ScTiTaOs4Al [P4/mmm], (102) facet | GGA-PBEsol | surface energy: 3.16 J m⁻²
NaCrF6 [R-3], (011) facet | r2SCAN+U | surface energy: 0.12 J m⁻²
Zr2WRu5B2 [P4/mbm], (100) facet | r²SCAN | surface energy: 3.03 J m⁻²
Dy3Os4Zn5Al7 [P63/mmc], (10-10) facet, another cut | r²SCAN | surface energy: 1.40 J m⁻²
NaTeO3F [P21/c], (010) facet | r2SCAN+rVV10 | surface energy: 0.48 J m⁻²
PbHf7Zr8O32 [I-42m], (112) surface | r²SCAN | surface energy: 1.47 J m⁻²
Hg2CdZnS4 [Cm], (10-1) facet | r²SCAN | surface energy: 0.36 J m⁻²
InBN2 [I-42d], (211) facet | r²SCAN (remark: may be polar) | surface energy: 1.50 J m⁻²
LaY2O4 [Cmcm], (131) surface | r²SCAN | surface energy: 0.95 J m⁻²
L12 ZrRh3 [Pm-3m], (221) facet | r²SCAN | surface energy: 2.43 J m⁻²
Na4Li3Ag2Mg3Te8 [P1], (20-1) surface | r²SCAN (remark: may be polar) | surface energy: 0.31 J m⁻²
1H-CaAlSi [P-6m2], (10-11) surface | r²SCAN | surface energy: 0.82 J m⁻²
lanarkite-type lead oxymolybdate, (110) facet | r²SCAN | surface energy: 0.31 J m⁻²
LiSi6N4 [Cc], (010) surface | r²SCAN | surface energy: 1.34 J m⁻²
Ca3Ga2Te2O12 [P1], (10-1) facet | r²SCAN (remark: may be polar) | surface energy: 1.25 J m⁻²
NaLiTlMgSbSe4 [P63mc], (0001) facet | r²SCAN (remark: may be polar) | surface energy: 0.21 J m⁻²
PbCdBr4 [P2/c], (11-1) surface | r2SCAN+rVV10 | surface energy: 0.22 J m⁻²
RuGaAl [Fdd2], (111) facet | r²SCAN (remark: may be polar) | surface energy: 2.01 J m⁻²
Ba3Ca4H12BrCl [P-6], (0001) facet | r²SCAN | surface energy: 0.59 J m⁻²
TaW2B3 [Cmcm], (151) surface | r²SCAN | surface energy: 2.85 J m⁻²
Na3SrNb4O12 [P42mc], (001) surface | r²SCAN | surface energy: 1.08 J m⁻²
Ra3ZnTe4 [Pnma], (010) facet | r2SCAN+rVV10 | surface energy: 0.44 J m⁻²
RhIrGe2 [Pmn21], (011) facet | r²SCAN | surface energy: 1.66 J m⁻²
Zr6SiBr12 [R-3], (12-32) facet | r2SCAN+rVV10 (remark: perhaps lowered by a distortion) | surface energy: 0.30 J m⁻²